Calculated properties

interstitial H near the interface of amorphous Al2O3 on bixbyite In2O3(001) (2.6 Å into the bixbyite In2O3 from interface 2, bonded to 1 O at charge +1, bonded to 1 In at charge -1) was studied in HSE06 hybrid DFT (remark: one site in one model; one charge is only metastable; this method missed its lab check; includes rebonding), where its vertical level above valence band of bixbyite In2O3 (charge 0 to +1) equals 0.39 eV, its Franck-Condon shift in the final state of the 0 → +1 charge transition equals 5.04 eV and its offset ΔQ of the potential energy minima in the configuration coordinate diagram, +1/0 equals 8.2 amu^½ Å.